Formula; Symmetry; System; Method; Result
Co5Ni3Pt2; Amm2; [010], [001] shear strain component = +2.25%; DFT-r2SCAN; "mean density of states in a window of roughly ±0.2 eV centred on E_F 0.872 states/eV per atom; spin polarisation near the Fermi level -67.97 %; maximum local spin moment 2.099 μB; energy relative to the unstrained structure 1.285 meV atom⁻¹; shearing stress (τ) 1.657 GPa"
InGaAl2Sb4; P222; [010], [100] shear strain component = +3.38%; DFT-PBEsol; "mean density of states in a window of roughly ±0.2 eV centred on E_F 0.387 states/eV per atom; energy relative to the unstrained structure 2.500 meV atom⁻¹; shearing stress (τ) 0.904 GPa"
InAl4N2As3; R3m; constrained to the InGa4N2As3 lattice; revTPSS; mean density of states in a window of roughly ±0.2 eV centred on E_F 0.074 states/eV per atom
GaBiSe2Te; P3m1; -; rev-vdW-DF2; mean density of states in a window of roughly ±0.2 eV centred on E_F 0.098 states/eV per atom
ScPt2Cd; Fm-3m; -; r²SCAN+SOC; mean density of states in a window of roughly ±0.2 eV centred on E_F 0.471 states/eV per atom
HfTe; P4/nmm; +3.6% biaxial strain in the (001) plane; rVV10; "mean density of states in a window of roughly ±0.2 eV centred on E_F 0.667 states/eV per atom; Fermi velocity averaged over the Fermi surface 2.987 10⁵ m/s; energy relative to the unstrained structure 37.89 meV atom⁻¹; average of the two in-plane principal stresses (tension taken as positive) 6.185 GPa"
Cu5Al4; I4/mmm; -; mBEEF; mean density of states in a window of roughly ±0.2 eV centred on E_F 0.318 states/eV per atom
TiMn2S6; C2/m; -; r²SCAN-L; "mean density of states in a window of roughly ±0.2 eV centred on E_F 0.184 states/eV per atom; spin polarisation near the Fermi level -23.73 %; maximum local spin moment 2.825 μB"